First-principles data

crystal & symmetry & method & formation energy [eV per atom] \\
\hline
calcium indium nitride Ca$_9$In$_4$N & I4/m & r²SCAN & -0.57 \\
potassium calcium plutonium oxide K$_2$CaPuO$_6$ & Fm-3m & r²SCAN & -2.35 \\
potassium silver chloride K$_3$Ag$_2$Cl$_7$ & I4/mmm & r2SCAN+rVV10 & -1.48 \\
calcium indium phosphide Ca$_{11}$InP$_9$ & Iba2 & r²SCAN & -1.29 \\
InCSO$_3$F$_3$ & P-1 & r2SCAN+rVV10 & -1.47 \\
Ni-Pt compound Ni$_3$Pt & Pmm2 & r²SCAN & -0.01 \\
rubidium potassium neptunium telluride Rb$_3$KNp$_2$Te$_6$ & C2/m & r2SCAN+rVV10 & -1.24 \\
La-Mg-Pt-Al compound LaMgPtAl & Amm2 & r²SCAN & -0.87 \\